formula & symmetry & functional & result \\
\hline
CuMn2InSe4 & I-42m & r2SCAN+rVV10 & effective mass of electrons in the (001) plane 0.24 m₀; electron effective mass along c 0.33 m₀ \\
monoclinic Cl1 Cs1 O3 U1 & P2$_1$/m & r2SCAN & electron effective mass 22.00 m₀ \\
Ca4Bi6O13 & Amm2 & r2SCAN & hydrostatic pressure coefficient of the energy gap -20.5 meV/GPa; theoretical dE_g/d ln V 1.28 eV; B 62.5 GPa \\
tetragonal intermetallic Rh$_2$NbIn & P4/mmm & r2SCAN & mean Bader effective charge Q$_B$ of Rh -0.88 e; mean Bader effective charge Q$_B$ of Nb 1.19 e; mean Bader effective charge Q$_B$ of In 0.56 e \\